First-principles data

At the LDA (VWN) level, AgAlO2 (P63/mmc) (+2% biaxial strain in the (0001) plane, other dimensions held) shows a computed smallest direct gap of 2.485 eV.